CaCdGe in No. 189
functional: r²SCAN
αs (opaque sample): 45 %
T_lum (film thickness 10 nm): 15 %
width of the photon-energy range with hyperbolic dispersion: 0.00 eV
mean imaginary dielectric constant ε₂ due to interband transitions at wavelengths of 800 to 2500 nm: 9.0